DFT results

hybrid DFT (HSE06) gives Al on Si's site next to interstitial Cu in α-quartz SiO2 (P3221) (charge -1, spin 1/2, about C2 symmetry, nucleus: O with 2 Si at 1.62 Å, 4.59 Å from the atom with the most spin, mean of 2 alike) (remark: this charge is never the stable one) an isotropic ¹⁷O HFCC of -4.78 MHz, a ¹⁷O anisotropic HFCC A_aniso (A∥ = A_iso + 2A_aniso) of -1.22 MHz, an electric quadrupole interaction constant eQV_zz/h of O-17 of -5.00 MHz, a quadrupole asymmetry parameter of 0.29, a Voronoi atomic spin population ρ of 0.007 electrons and an integrated s spin density inside the atomic PAW sphere of 0.001 electrons. r2SCAN on HSE06 geometries gives interstitial Ta in monoclinic HfO2 (P21/c) (charge -2, spin 1/2, about C1 symmetry, nucleus: O with 4 Hf at 2.15 to 2.27 Å and 1 Ta at 2.22 Å, 2.22 Å from the atom with the most spin) (remark: this charge is never the stable one; in a test radical the isotropic part was over 25% off the all-electron value) an isotropic ¹⁷O HFCC of -9.70 MHz and a ¹⁷O anisotropic HFCC A_aniso (A∥ = A_iso + 2A_aniso) of -2.31 MHz.